{"formula": "CdSn7O8", "sg": "Amm2", "case": "neutral Sn vacancy (site 5 of 5), 32-atom cell, from the pure elements", "xc": "SCAN+rVV10", "remark": "doubtful: it includes the strain energy of another functional's geometry", "defect formation energy [eV]": 3.68}
{"formula": "MoSe₆Te₂W₃", "sg": "Imm2", "case": "neutral Mo antisite on the Te site (MoTe), 24-atom cell, from the pure elements", "xc": "r2SCAN+rVV10", "defect formation energy [eV]": 4.17}